Calculated properties

* OZn in P3m1, No. 156, (0001) in-plane biaxial strain of +1.2%: HSE06 εzz (z normal to the (0001) plane) -1.003 %
* ordered Si0.3Ge0.7 in R3m, No. 160, (0001) in-plane biaxial strain of -2%: r2SCAN εzz (z normal to the (0001) plane) 0.732 %
* Mg4Se2SnTe3 in R3m, No. 160, (0001) in-plane biaxial strain of -2%: r2SCAN εzz (z normal to the (0001) plane) 1.385 %
* In2Al3N5 in R3m, +1% biaxial strain in the (0001) plane: r2SCAN εzz (z normal to the (0001) plane) -0.457 %